α-cristobalite SiO2(101) with 4.9 single silanols per nm², band of the rock of CH3 bonded to Si (2 modes per cell) at the reacting site after the step O-H* + SiMe2(NMe2)2 → O-SiMe(NMe2)2* + CH4, 1.6 nm² cell by PBEsol (remark: such values missed their lab check in r2SCAN+rVV10; the product may have lower forms) → intensity-weighted mean harmonic frequency 785 cm⁻¹
bare silicon (001) surface with a 2×1 reconstruction, band of the antisymmetric Si-H stretch of SiH2 bonded to C and Ge (one mode per cell) at the reacting site after the step SiH3CH3(g) → SiH2CH3* + H* (at neighbouring atoms of two dimers in one row (bare Ge and bare Ge)), supercell cross-section 2.4 nm² by PBEsol (remark: the product may have lower forms) → harmonic wavenumber 2150 cm⁻¹
β-Si₃N₄(0001) with 6.0 NH₂/nm² and 6.0 NH/nm², band of the rock of NH2 bonded to two Si (one mode per cell) at the reacting site before the step N-MoF5* + N2H4 → N-MoF4(NHNH2)* + HF (earlier: MoF6 binds at N-H and loses F as HF; one surface proton had also moved), supercell cross-section 1.5 nm² by PBEsol (remark: such values missed their lab check in r2SCAN+rVV10; less sure, as it couples to atoms that were held) → harmonic wavenumber 819 cm⁻¹
hydroxylated m-HfO₂(1̄11) (2.3 terminal OH and 2.3 μ-OH per nm²), band of the bend of CH bonded to two C (mixed with the skeletal bend at CH bonded to two C; skeletal bend at C bonded to two C and N; the 9th highest in wavenumber of 9 such; one mode per cell) at the reacting site after the step OH* + aniline → NHPh* + H2O, supercell cross-section 1.3 nm² by rev-vdW-DF2 (remark: such values missed their lab check in r2SCAN+rVV10; the product may have lower forms) → harmonic wavenumber 705 cm⁻¹